Simulation summary

Mg3TiRh4 [P4/mmm] by optB88-vdW -> DOS within ~0.4 eV of E_F 0.401 states/eV per atom
BaRu₂BP [I4mm] by r2SCAN meta-GGA -> DOS within ~0.4 eV of E_F 0.297 states/eV per atom
ScRh6As4 [P-6m2], Sb substituting for As (9-fold site), 1 in 12 by HSE06 hybrid DFT -> DOS within ~0.4 eV of E_F 0.385 states/eV per atom
ZrHf₂S [Cmcm] by mBEEF -> DOS within ~0.4 eV of E_F 0.539 states/eV per atom